DFT results

The (11-20) surface of PtAu (space group P-6m2) (5.6 Å film) was studied in MACE-MPA-0 (machine-learned potential), where its surface energy σ equals 1.34 J m-2.

Within rev-vdW-DF2, a sheet of In2SeS (space group R3m) (3 layers) (remark: doubtful) is found to have an electron affinity of 5.09 eV.

Within MACE-MPA-0 (machine-learned potential), a neutral oxygen vacancy (site 2 of 4) in hafnium zirconium titanium oxide Hf$_2$ZrTiO$_8$ (space group Cmm2) (24-atom simulation cell, with respect to the elemental phases) is found to have a defect formation enthalpy ΔH$_f$ of 5.23 eV.

Within HSE06, Sn2SbBr (space group P-6m2) is found to have a calculated bandgap energy of 0.00 eV.

The (100) surface of indium silver telluride InAgTe$_2$ (space group P-42$_1$m) (14.7 Å slab) was studied in PBE, where its ionization energy equals 5.11 eV.

Gallium replacing zinc in ZnAl$_2$ intermetallic (space group P-3m1) (biaxially strained by -3% in the (0001) plane ({111} in cubic notation), substituted fraction 1/9) was studied in LAK (remark: doubtful), where its near-Fermi-level density of states (DOS, window half-width ≈ 0.4 eV) equals 0.309 states/eV per atom.

Within r²SCAN, the magnesium mercury zinc telluride MgHgZnTe$_3$ (space group P3m1) is found to have a Debye characteristic temperature from elastic data of 174.2 K.

Within r2SCAN+rVV10, a (110) film of MnPtSb (about 11 Å thick) is found to have a magnetization M of 1.40 μB/atom.

Indium replacing cadmium in ordered Mg$_{0.75}$Cd$_{0.25}$S (space group R3m) (-1.5% biaxial strain in the (111) plane, 1/4 doping) was studied in PBEsol+D3, where its max. atomic spin moment m$_s$ equals 0.297 μB.

Nitrogen replacing oxygen in beta-cristobalite SiO$_2$ (space group I-42d) (site fraction 1/16) was studied in LAK, where its net spin magnetic moment per cell equals 1 μB and its max. atomic spin moment m$_s$ equals 0.591 μB.

InGaSSe (space group P-6m2) was studied in PBE+D3(BJ), where its a equals 3.808 Å and its lattice constant c equals 15.99 Å.

The (001) surface of magnesium zinc oxide Mg$_2$ZnO$_3$ (space group C2/m) (17.0 Å slab) was studied in vdW-DF-C09, where its electron affinity equals 3.33 eV.

The (001) surface of orthorhombic perovskite ScAlO$_3$ (9.9 Å slab) was studied in LDA, where its ionization energy equals 6.62 eV.

Within PBE, the calcium magnesium copper sulfide CaMgCuS$_3$ (space group P-62m) is found to have a mean atomic volume of 21.1 A^3/atom.

Within PBE+D3(BJ), the bismuth sulfide Bi$_2$S$_3$ (space group C2/m) is found to have an a of 6.953 Å, a b of 4.013 Å, a lattice constant c of 9.430 Å, a ρ of 6.694 g/cm³, a mean nearest-neighbor separation of 2.778 Å and a mean bond length at the S site for 3-fold coordination of 2.809 Å. Experiment gives Bi2S3 (bismuthinite, Pnma) a density of 6.78 g/cm³ (natural mineral).

Within rSCAN, GeBi$_2$Te$_4$ (space group R3m) is found to have a harmonic mean of the directional hole effective masses of 0.390 mₑ.

Within PBE+D3, Al$_2$MgO$_4$ spinel (space group Fd-3m) is found to have a formation energy from the elements of -3.08 eV per atom. Measurements on it find a formation enthalpy of -2288 kJ/mol (spinel, 298 K).

Within LDA, a neutral arsenic vacancy (site 2 of 3) in GaAl$_3$PAs$_3$ (space group R3m) (supercell of 32 atoms) (remark: doubtful) is found to have a net spin magnetic moment per cell of 0.000 μB and a max. atomic spin moment m$_s$ of 0.000 μB.

A neutral N vacancy (next to 4 Sc and 2 Y) in Y3Sc4InN8 (space group Pmmm) (32-atom cell, from the pure elements) was studied in PBEsol, where its defect formation enthalpy ΔH$_f$ equals 3.39 eV.

Within PBE, alpha-CaF$_2$ is found to have an a of 5.511 Å, a ρ of 3.098 g/cm³, a mean nearest-neighbor separation of 2.386 Å and a mean bond length at the Ca site for 8-fold coordination of 2.386 Å. As measured, it has a = 5.464 Å (298 K) and a density of 3.18 g/cm³ (cubic, 293 K).

Within PBEsol, the (010) surface of ordered Hf$_{0.5}$Zr$_{0.5}$O$_2$ (space group P2$_1$/c) (7.3 Å slab) is found to have an ionization energy of 7.49 eV.

A neutral zirconium vacancy in ordered Hf$_{0.5}$Zr$_{0.5}$Se$_2$ (space group I-4m2) (30-atom simulation cell, with respect to the elemental phases) was studied in MACE-MPA-0 (machine-learned potential), where its defect formation enthalpy ΔH$_f$ equals 5.29 eV.

BiSb$_3$Te$_6$ (space group Cm) was studied in PBE, where its near-Fermi-level density of states (DOS, window half-width ≈ 0.4 eV) equals 0.099 states/eV per atom.

The (10-10) surface of ZrSiC$_2$ (space group P6$_3$mc) (11.4 Å slab) was studied in PBE, where its electron affinity equals 2.95 eV.

Within LDA, CrSi (space group P213) is found to have a near-Fermi-level density of states (DOS, window half-width ≈ 0.2 eV) of 1.046 states/eV per atom.

Within MACE-MPA-0 (machine-learned potential), Hg$_3$ZnSe$_2$Te$_2$ (space group Cm) is found to have a mean atomic volume of 32.0 A^3/atom.

Scandium replacing tungsten in a sheet of tungsten telluride WTe$_2$ (site fraction 1/12) was studied in PBE, where its E$_{vac}$ − E$_F$ equals 4.65 eV.

Within PBE+D3(BJ), BiSbSe$_3$ (space group C2/m) is found to have a mean atomic volume of 26.6 A^3/atom.

ordered TiSi$_{0.5}$Ge$_{0.5}$ (space group C2/m) was studied in PBEsol, where its near-Fermi-level density of states (DOS, window half-width ≈ 0.2 eV) equals 0.520 states/eV per atom.

Within PET-OMat-S (machine-learned potential), the calcium lead tin antimonide Ca$_2$Pb$_3$Sn$_2$Sb (space group P-4m2) is found to have a c$_{44}$ of 14.39 GPa, a largest normal-mode wavenumber at the simulation cell's Brillouin-zone center of 154.0 1/cm and a formation energy referenced to the P-4m2 phases of Ca$_2$Pb$_3$Sn$_3$ and Ca$_2$Pb$_3$Sb$_3$ of 3.462 meV per atom.

Sn substituting for Al in AlGaH6 (space group Imma) (1 in 4) was studied in LDA, where its substitution energy E$_{sub}$ equals 2.13 eV.

Nitrogen replacing carbon in BeSiCO (space group Pmm2) (site fraction 1/8) was studied in PBEsol, where its a equals 2.980 Å, its b equals 2.995 Å, its lattice constant c equals 3.968 Å, its mean distance between the dopant and its 4 nearest neighbours equals 1.759 Å and its per-atom volume change ΔV/V$_0$ equals -0.654 %.